Formula, Symmetry, Theory, Remark, Top optical phonon [cm-1]
tetragonal Rb4SSe, "P4/mmm, no. 123", r2SCAN, without LO-TO splitting, 159